Simulation summary

TiZrSr2O6 (I4/m) (-1% [001] uniaxial strain) was studied in DFT (PBEsol), where its static dielectric constant equals 92.1. Co3RuSi4 (R3) (+1.5% (0001) biaxial strain) was studied in CHGNet 0.3.0 (machine-learned potential), where its energy relative to the unstrained cell equals 3.594 meV/atom and its mean in-plane stress, positive in tension equals 3.191 GPa.